DFT results

| Formula | Symmetry | System | Theory | Remark | Density of states within about 0.4 eV of the Fermi energy [states/eV per atom] |
|---|---|---|---|---|---|
| In6NP3Sb2 | P3m1, trigonal | [1-100] axis strained uniaxially by -2.4% | DFT-r2SCAN | doubtful: the k-mesh, or the interpolation on it, may be too coarse | 0.074 |
| WReSe4 | P21/m | at 4 GPa | PBE+D3(BJ) | - | 0.315 |